Simulation summary

a free-standing (211) film of 5 cation layers cut from antipolar orthorhombic (Pbca) ZrO2, indexed on a 10.1 × 5.3 × 5.1 Å cell, with 4 × (O replaced by NH) on each face per 91 Å² cell | r2SCAN+rVV10 (remark: not checked against measurements) | mean d(M–N_4c) at the surface: 2.13 Å | mean net Bader charge of surface N coordinated to 4 metal atoms: -1.67 e | average bond length of surface NH bridging 3 metal atoms: 2.28 Å | average Bader charge of surface NH bonded to 3 cations: -1.22 e | average bond length of surface NH2 bridging 2 metal atoms: 2.33 Å | average Bader charge of surface NH2 bonded to 2 cations: -0.65 e